First-principles data

crystal	symmetry	case	theory	remark	smallest-magnitude principal value of the ⁶⁹Ga hyperfine tensor [MHz]	⁶⁹Ga A-tensor eigenvalue of intermediate magnitude [MHz]	largest-magnitude principal value of the ⁶⁹Ga hyperfine tensor [MHz]
gallium mononitride	-	vacancy–calcium defect pair (V$_\text{N}$–Ca$_\text{Ga}$), charge +1, spin 1/2, about Cs symmetry, nucleus: Ga with 4 N at 1.92 to 1.99 Å, 5.31 Å from the atom with the most spin, mean of 2 alike	HSE06	rough, as it's sensitive to the k-mesh; the isotropic part lacks core polarization	19.4	19.6	24.1
monoclinic gallium sesquioxide	-	lithium dopant on a gallium site (Li$_\text{Ga}$), charge 0, spin 1, on the Ga site with 4 O at a mean 1.84 Å, about C1 symmetry, nucleus: Ga with 4 O at 1.82 to 1.89 Å, 3.54 Å from the atom with the most spin	HSE06	the isotropic part lacks core polarization	-38.9	-40.4	-41.3
zinc-blende GaAs	F-43m	Ga on As's site next to S on As's site, charge +1, spin 1, about Cs symmetry, nucleus: Ga with 3 As at 2.43 to 2.47 Å and 1 Ga at 2.52 Å, 2.52 Å from the atom with the most spin, mean of 2 alike	HSE06	the ground state is unsure; the isotropic part lacks core polarization	103	104	195